compound	space group	system	theory	remark	result
intermetallic HfFe4Al	F-43m	-	PBEsol+DMFT	-	max. long-lived d moment (PM state) 1.082 μB; maximum equal-time d-shell moment 2.043 μB
α-GeSe	Pnma	Mn substituting for Ge, 1 in 16	PBEsol+DMFT	-	max. long-lived d moment (PM state) 4.791 μB; maximum equal-time d-shell moment 4.814 μB
intermetallic MgCrIn5	P4/mmm	Mn-on-Cr substitution (Mn_Cr), 1 in 4	PBEsol+DMFT	-	max. long-lived d moment (PM state) 3.880 μB; maximum equal-time d-shell moment 4.034 μB
ε-iron monosilicide	P213	-	PBEsol+DMFT	-	max. long-lived d moment (PM state) 0.279 μB; maximum equal-time d-shell moment 1.602 μB
intermetallic TaCo8	I4/mmm	neutral missing Co atom (V_Co) (next to 10 Co and 2 Ta), 27-atom cell	PBEsol+DMFT	-	max. long-lived d moment (PM state) 0.733 μB; maximum equal-time d-shell moment 1.605 μB
intermetallic VSn2	P6422	(0001) facet, 9.7 Å film	PBEsol+DMFT	-	max. long-lived d moment (PM state) 2.895 μB; maximum equal-time d-shell moment 3.241 μB
Fe7Co	Fmmm	Pt substituting for Co, 1 in 4	PBEsol+DMFT	-	max. long-lived d moment (PM state) 0.831 μB; maximum equal-time d-shell moment 2.002 μB
W2Ta5Mo	P4/mmm	-	PBEsol+DMFT	-	max. long-lived d moment (PM state) 0.082 μB; maximum equal-time d-shell moment 1.724 μB; QP mass enhancement 1.016
MnSe	I-4m2	Al substituting for Mn, 1 in 16	PBEsol+DMFT	-	max. long-lived d moment (PM state) 4.792 μB; maximum equal-time d-shell moment 4.814 μB
L12 Ir3Nb	-	-	PBEsol+DMFT	-	max. long-lived d moment (PM state) 0.000 μB; maximum equal-time d-shell moment 1.691 μB
intermetallic NbCu4	I4/m	-	PBEsol+DMFT	-	max. long-lived d moment (PM state) 0.280 μB; maximum equal-time d-shell moment 1.798 μB; QP mass enhancement 1.143
intermetallic VWRu	-	film with its surfaces parallel to the (100) planes, about 8 Å thick	PBEsol+DMFT	-	max. long-lived d moment (PM state) 0.297 μB; maximum equal-time d-shell moment 1.895 μB; QP mass enhancement 1.169
TiAl2	Pmmn	-	PBEsol+DMFT	-	max. long-lived d moment (PM state) 0.180 μB; maximum equal-time d-shell moment 1.663 μB; QP mass enhancement 1.142
NiWO4	P2/c	-	PBEsol+DMFT	not the ground state	max. long-lived d moment (PM state) 1.852 μB; maximum equal-time d-shell moment 1.896 μB
intermetallic Fe5Al8	I-43m	Tl-on-Al substitution (Tl_Al) (12-fold site), 1 in 16	PBEsol+DMFT	-	max. long-lived d moment (PM state) 1.412 μB; maximum equal-time d-shell moment 2.106 μB
antiperovskite tetramanganese nitride	-	-	PBEsol+DMFT	-	max. long-lived d moment (PM state) 3.862 μB; maximum equal-time d-shell moment 3.953 μB
chromium gallium nitride Cr2GaN	P63/mmc	Al-on-Cr substitution (Al_Cr), 1 in 16	PBEsol+DMFT	-	max. long-lived d moment (PM state) 1.531 μB; maximum equal-time d-shell moment 2.439 μB
Ti3Zn2O	-	(001) film, about 8 Å thick (on the ordered crystal's own axes)	PBEsol+DMFT	-	max. long-lived d moment (PM state) 0.533 μB; maximum equal-time d-shell moment 1.758 μB; QP mass enhancement 1.409
vanadium oxide V5O12	P1	-	PBEsol+DMFT	-	max. long-lived d moment (PM state) 0.855 μB; maximum equal-time d-shell moment 1.609 μB
Ga2Te5	I4/m	Pd substituting for Te (4-fold site), 1 in 20	PBEsol+DMFT	-	max. long-lived d moment (PM state) 0.009 μB; maximum equal-time d-shell moment 0.660 μB
cubic TiS2	Fd-3m	Se substituting for S, 12.5% Se	PBEsol+DMFT	-	max. long-lived d moment (PM state) 0.000 μB; maximum equal-time d-shell moment 1.439 μB
intermetallic Mn3Co2	C2/c	(001) facet, 8.7 Å film	PBEsol+DMFT	-	max. long-lived d moment (PM state) 3.512 μB; maximum equal-time d-shell moment 3.677 μB
magnesium nickel bromide Mg2NiBr6	C2/m	-	PBEsol+DMFT	-	max. long-lived d moment (PM state) 1.884 μB; maximum equal-time d-shell moment 1.916 μB
InZnVF6	P312	-	PBEsol+DMFT	-	max. long-lived d moment (PM state) 1.965 μB; maximum equal-time d-shell moment 2.081 μB
intermetallic Hf2IrCo2	-	film with its surfaces parallel to the (100) planes, about 10 Å thick (on the ordered crystal's own axes)	PBEsol+DMFT	-	max. long-lived d moment (PM state) 1.225 μB; maximum equal-time d-shell moment 1.705 μB; QP mass enhancement 2.333
intermetallic MnAu3	I4/mmm	-	PBEsol+DMFT	-	max. long-lived d moment (PM state) 3.896 μB; maximum equal-time d-shell moment 3.977 μB
intermetallic Ta4Mo3	C2/m	(100) facet, 5.1 Å film	PBEsol+DMFT	-	max. long-lived d moment (PM state) 0.099 μB; maximum equal-time d-shell moment 1.747 μB; QP mass enhancement 1.045
FH4MnO5P	P-1	neutral missing H atom (V_H) (site 4 of 4), 24-atom cell	PBEsol+DMFT	-	max. long-lived d moment (PM state) 4.864 μB; maximum equal-time d-shell moment 4.878 μB
intermetallic MoCo2Pt	I-4m2	(100) facet, 3.7 Å film	PBEsol+DMFT	-	max. long-lived d moment (PM state) 1.187 μB; maximum equal-time d-shell moment 1.906 μB; QP mass enhancement 2.603
iridium palladium nickel silicide IrPd3Ni4Si8	Cm	neutral missing Pd atom (V_Pd) (next to 2 Ni, 2 Pd and 6 Si), 32-atom cell	PBEsol+DMFT	-	max. long-lived d moment (PM state) 0.043 μB; maximum equal-time d-shell moment 0.979 μB
Tl2Fe3S4	C2/m	-	PBEsol+DMFT	-	max. long-lived d moment (PM state) 0.991 μB; maximum equal-time d-shell moment 2.043 μB
rubidium iron molybdate (RbFeMo2O8)	P-3	-	PBEsol+DMFT	not the ground state	max. long-lived d moment (PM state) 4.632 μB; maximum equal-time d-shell moment 4.669 μB